{"compound": "orthorhombic La₃SbO₇", "space_group": "Cmcm", "method": "r2SCAN", "theoretical density [g/cm3]": 6.53, "energy above the lowest-energy combination of other phases [meV per atom]": -77, "cohesive energy of the solid [eV atom⁻¹]": 6.27}
{"compound": "HfWSi", "space_group": "P-62m", "method": "rev-vdW-DF2", "theoretical density [g/cm3]": 13.19, "energy above the lowest-energy combination of other phases [meV per atom]": 101, "DOS at EF [per eV per atom]": 1.08}